Calculations on an O atom (bonded to 2 In, 1 Ga and 1 Zn at 1.92 to 2.33 Å) in amorphous 2:1:1 indium-gallium-zinc oxide (quenched, defect-free, sample ID 6) with LAK on r²SCAN geometries (remark: such values missed their lab check; a learned potential made the glass) yield a quadrupole coupling C_Q of ¹⁷O of 2.48 MHz.

Calculations on an O atom (bonded to 1 In, 1 Ga and 2 Zn; 3.35 Å from the defect) at an O vacancy (charge 0; the missing O was bonded to 1 In, 2 Ga and 1 Zn; nearest metals Ga at 1.5 Å, Zn at 1.7 Å, Ga at 2.4 Å, In at 2.5 Å and In at 3.5 Å) in amorphous InGaZnO₄ cooled from the melt at 270 K/ps with HSE06 on r²SCAN geometries (remark: such values missed their lab check; a learned potential made the glass) yield a quadrupole coupling C_Q of ¹⁷O of 2.91 MHz.

With HSE06 on r²SCAN geometries, we obtain for an O atom (bonded to 4 In; 3.18 Å from the defect) at an O vacancy (charge 0; the missing O was bonded to 3 In; nearest metals In at 1.5 Å, In at 2.0 Å, In at 2.3 Å, In at 3.4 Å and In at 3.6 Å) in In₂O₃ (amorphous) (remark: such values missed their lab check; a learned potential made the glass; it may ionize in a larger cell) a quadrupole coupling C_Q of ¹⁷O of -2.15 MHz.

Calculations on an O atom (bonded to 1 In and 3 Zn at 1.96 to 2.12 Å) in amorphous InZnO_x (In/Zn = 1/1) (quenched, defect-free, sample ID 3) with LAK on r²SCAN geometries (remark: such values missed their lab check; a learned potential made the glass; the sign means little, as η is near 1) yield a quadrupole coupling C_Q of ¹⁷O of -1.99 MHz.

Calculations on an O atom (bonded to 2 Ga and 1 Zn; 3.16 Å from the defect) at an O vacancy (charge +2; the missing O was bonded to 2 Ga and 1 Zn; nearest metals Ga at 2.3 Å, Zn at 2.7 Å, Ga at 3.2 Å, Ga at 3.4 Å and Zn at 3.5 Å) in amorphous 1:3:2 indium-gallium-zinc oxide with LAK on r²SCAN geometries (remark: such values missed their lab check; a learned potential made the glass) yield a quadrupole coupling C_Q of ¹⁷O of 5.17 MHz.

With r²SCAN, we obtain for an O atom (bonded to 1 Ga and 2 Zn; 2.15 Å from the defect) at interstitial H (charge -1; as a hydroxyl; nearest metals Zn at 2.3 Å, Zn at 2.4 Å, In at 2.5 Å, Zn at 2.8 Å and Zn at 3.1 Å) in amorphous 1:1:2 indium-gallium-zinc oxide (remark: such values missed their lab check; a learned potential made the glass; metals trap two of the electrons, and in HSE06 such forms are almost never as stable as charge +1) a quadrupole coupling C_Q of ¹⁷O of 3.98 MHz and a field-gradient asymmetry η of 0.48.

Calculations on an O atom (bonded to 2 In, 1 Ga and 1 Zn; 2.62 Å from the defect) at interstitial H (charge +1; as a hydroxyl; nearest metals Ga at 2.5 Å, Zn at 2.6 Å, In at 2.7 Å, In at 2.9 Å and In at 3.1 Å) in amorphous 3:1:1 indium-gallium-zinc oxide with r²SCAN (remark: such values missed their lab check; a learned potential made the glass) yield a quadrupole coupling C_Q of ¹⁷O of -2.96 MHz and a field-gradient asymmetry η of 0.65.

With r²SCAN, we obtain for an O atom (bonded to 4 In at 2.15 to 2.63 Å) in amorphous In-Ga-Zn oxide (In:Ga:Zn = 10:1:1) (defect-free, quenched sample 2) (remark: such values missed their lab check; a learned potential made the glass) a quadrupole coupling C_Q of ¹⁷O of 0.78 MHz and a field-gradient asymmetry η of 0.28.

Calculations on an O atom (bonded to 1 Ga and 3 Zn at 1.84 to 2.14 Å) in amorphous GaZnO_x (Ga/Zn = 1/1) (quenched, defect-free, sample ID 2) with HSE06 on r²SCAN geometries (remark: such values missed their lab check; a learned potential made the glass) yield a quadrupole coupling C_Q of ¹⁷O of 2.57 MHz.

With LAK on r²SCAN geometries, we obtain for an O atom (bonded to 2 Ga and 2 Zn; 3.84 Å from the defect) at an O vacancy holding two H (charge +2; as one H on metal and a hydroxyl; the missing O was bonded to 3 Ga; nearest metals Ga at 1.6 Å, Ga at 2.0 Å, Ga at 2.3 Å, Zn at 3.1 Å and Ga at 3.2 Å) in amorphous Ga-Zn oxide (Ga:Zn = 2:1) (remark: such values missed their lab check; a learned potential made the glass) a quadrupole coupling C_Q of ¹⁷O of -2.24 MHz.

Calculations on an O atom (bonded to 2 In and 2 Zn; 3.06 Å from the defect) at an O vacancy holding one H (charge -1; as H on metal; the missing O was bonded to 1 In, 2 Ga and 1 Zn; nearest metals Ga at 1.3 Å, In at 1.7 Å, Zn at 2.7 Å, Ga at 3.1 Å and Zn at 3.3 Å) in amorphous 2:1:3 indium-gallium-zinc oxide with HSE06 on r²SCAN geometries (remark: such values missed their lab check; a learned potential made the glass; metals trap two of the electrons, and in HSE06 such forms are almost never as stable as charge +1; the sign means little, as η is near 1) yield a quadrupole coupling C_Q of ¹⁷O of -2.07 MHz.

With LAK on r²SCAN geometries, we obtain for an O atom (bonded to 1 In, 1 Ga and 1 Zn; 3.04 Å from the defect) at an O vacancy (charge +2; the missing O was bonded to 3 In and 1 Ga; nearest metals In at 2.0 Å, In at 2.4 Å, In at 2.7 Å, Ga at 2.9 Å and In at 3.2 Å) in amorphous 4:2:3 indium-gallium-zinc oxide (remark: such values missed their lab check; a learned potential made the glass) a quadrupole coupling C_Q of ¹⁷O of 6.90 MHz.